{"compound": "tetragonal AlIn3P4", "space_group": "I-42m, no. 121", "method": "r2SCAN", "formation energy [eV per atom]": -0.5}
{"compound": "monoclinic GaInTe", "space_group": "P21/m, no. 11", "method": "r²SCAN+rVV10", "formation energy [eV per atom]": -0.2}
{"compound": "orthorhombic InScTe3", "space_group": "Cmc21, no. 36", "method": "HSE06", "formation energy [eV per atom]": -0.9}
{"compound": "triclinic InBi3O6", "space_group": "P-1, no. 2", "system": "nonmagnetic calculation", "method": "r²SCANh", "formation energy [eV per atom]": -1.3}
{"compound": "Sr3ZnTa2O9", "space_group": "P-3m1", "method": "r2SCAN", "formation energy [eV per atom]": -3.1}
{"compound": "SmMgPd", "space_group": "P-62m", "method": "r2SCAN", "formation energy [eV per atom]": -0.7}
{"compound": "monoclinic IrZr15Si16", "space_group": "C2, no. 5", "method": "r2SCAN", "formation energy [eV per atom]": -0.9}
{"compound": "orthorhombic Rh16W7O48Cl", "space_group": "Fmmm, no. 69", "method": "r2SCAN", "formation energy [eV per atom]": -1.4}